| crystal | system | functional | remark | increase in I_IR per cell, reported as one line of the same peak amplitude [km/mol] |
|---|---|---|---|---|
| α-cristobalite SiO2(101) with 4.9 single silanols per nm² | gain peak (mostly the Si-O stretch of O bonded to In and Si) in the infrared difference spectrum (after less before, reacting groups only, field normal to the surface, 20 cm-1 line width) of the step In-O-H* + HfCl4 → In-O-HfCl3* + HCl (earlier: InMe3 binds at O-H and loses Me as CH4, then H2O replaces the grafted group's Me with OH, releasing CH4 (twice)), 1.6 nm² cell | r²SCAN+rVV10 | not checked against measurements; the product may have lower forms | 130 |
| Ir(111) (clean) | gain peak (mostly the C-H stretch of CH bonded to two C, Ir and Ru) in the infrared difference spectrum (after less before, reacting groups only, field normal to the surface, 20 cm-1 line width) of the step Ru(EtCp)2 → C14H17Ru* + H* (Ru(EtCp)2 dissociates at a C-H bond of an ethyl's CH3), 1.0 nm² cell | r²SCAN+rVV10 | not checked against measurements; the product may have lower forms | 4.2 |
| Au(111) (clean) | gain peak (mostly the symmetric C-H stretch of CH3 bonded to N) in the infrared difference spectrum (after less before, reacting groups only, field normal to the surface, 20 cm-1 line width) of the step SiMe3(NMe2) → SiMe3* + NMe2*, 1.2 nm² cell | r²SCAN+rVV10 | not checked against measurements; the real surface's full reconstruction is left out; the product may have lower forms | 22 |